Calculated properties

When dissociative electron capture by gaseous RhCl4 to give RhCl3 + Cl⁻ is calculated with B2GP-PLYP-D3(BJ)//ωB97X-D3(BJ) (remark: not checked against measurements; a ground state's spin is unsure), the thermodynamic energy threshold E_thr at 0 K is -1.46 eV.

We ran r2SCAN-D4//ωB97X-D3(BJ) on the gas-phase dissociative ionization e⁻ + WOS → WS⁺ + O + 2 e⁻ (remark: not checked against measurements; a ground state's spin is unsure) and found that its thermodynamic energy threshold E_thr at 0 K is 14.75 eV.